Calculated properties

Crystal & System & Theory & Remark & Result \\
\hline
diffusion of the interstitial H along the Σ3 (112)[1-10] symmetric tilt grain boundary in rock-salt TiN & - & r2SCAN & not checked against measurements & migration barrier in the easiest direction minus the bulk's 1.05 eV \\
diffusion of the Ti self-interstitial along the coincidence interface of C54 TiSi2(001) with Si-terminated 3C-SiC(111) & 3:7 surface cell match, 10.7° rotation, SiC strained by 1.6% and 1%, a < b < c setting & RPBE & the same calculation in r2SCAN missed its lab check; an idealized interface; a path might leave an antisite behind & migration barrier in the easiest direction minus the bulk's 1.32 eV; migration barrier in the easiest direction minus the bulk's, plus the segregation energy -0.64 eV \\